Within LAK on r²SCAN geometries, P63mc 4H-SiC with 6.25% Cd occupancy of the C sublattice (3.0×10²¹ cm⁻³) (periodic neutral impurity centers of 3m symmetry, hexagonal site with a first shell of 4 Si, pristine r2SCAN lattice vectors, non-SOC calculation) (remark: not checked against measurements; the structure may be peculiar to so small a cell; another form is close in energy, and other methods may prefer it) is found to have a band velocity relative to the undoped band's (corrected for the array's band folding, valence band, at the level that one hole per dopant would reach) of 0.73, a spectral weight kept by the unfolded band (valence band, at the level that one hole per dopant would reach) of 63 %, a share of the band on Cd (valence band, at the level that one hole per dopant would reach) of 0.3 % and a share of the band on the replaced atom before doping (valence band, at the level that one hole per dopant would reach) of 4.6 %.